Calculated properties

| compound | space group | case | theory | result |
|---|---|---|---|---|
| In2GaTe2Se | P3m1 | -4.5% biaxial strain in the (0001) plane, other dimensions held | DFT-PBEsol | mean nearest-neighbour distance 2.843 Å; smallest first-neighbour distance of indium 2.811 Å; maximum first-shell bond length around indium 2.980 Å |
| InAl3O6 | R3 | on the lattice of GaAl3O6 | DFT-PBEsol | mean nearest-neighbour distance 1.857 Å; average In-site bond length (6 nearest neighbors) 2.134 Å |
| ordered Ga0.75Al0.25N | Pm | -3% biaxial strain in the (001) plane, other dimensions held | DFT-PBEsol | mean nearest-neighbour distance 1.881 Å; smallest first-neighbour distance of gallium 1.898 Å; maximum first-shell bond length around gallium 1.923 Å |
| In4Al4P4Sb3As | R3m | +1% biaxial strain in the (0001) plane, other dimensions held | DFT-PBE | mean nearest-neighbour distance 2.505 Å; smallest first-neighbour distance of antimony 2.656 Å; maximum first-shell bond length around antimony 2.838 Å |